Calculated properties

- Pb at the Σ5 (210)[001] symmetric tilt grain boundary in fcc Al, one solute atom per 0.89 nm²: DFT-PBEsol (remark: the same calculation in r2SCAN missed its lab check) segregation energy at the most stable site, relative to a substitutional site in bulk Al (negative = favorable segregation) -1.02 eV